Simulation summary

formula & case & theory & result \\
\hline
β-Si3N4(0001) with 6.0 NH2 and 6.0 NH per nm², then modified (NH2 replaced by F: 0.7 per nm²) & recoil ejection of SiF from the surface, single trajectory, recoil energy 21.81 eV, whole SiF group kicked along the outward surface normal, 3 Si–N bonds to the surface, group's Si atom 2.32 Å below the topmost atom, 1.50 nm² cell, 0 K & r2SCAN molecular dynamics & restoring force on SiF at 62.81 fs 2.98 eV/Å; restoring force on SiF at 82.31 fs 1.67 eV/Å; restoring force on SiF at 110.78 fs 0.40 eV/Å; restoring force on SiF at 145.65 fs -0.01 eV/Å \\
hydrogen-terminated silicon (110) surface (one H per topmost atom) after replacing 7.2 hydrogen atoms per square nanometer with fluorine & recoil ejection of SiF from the surface, one run with SiF recoiling as a unit at an initial 8.874 eV along the outward normal, bound to the surface by 3 Si–Si bonds, its Si starting 1.33 Å below the uppermost atom, 1.25 nm² supercell at 0 K & r2SCAN molecular dynamics & restoring force on SiF at 8.79 fs 3.00 eV/Å; restoring force on SiF at 17.79 fs 3.87 eV/Å; restoring force on SiF at 29.79 fs 3.53 eV/Å; restoring force on SiF at 41.79 fs 2.50 eV/Å; restoring force on SiF at 59.79 fs 1.99 eV/Å; restoring force on SiF at 82.29 fs 1.35 eV/Å \\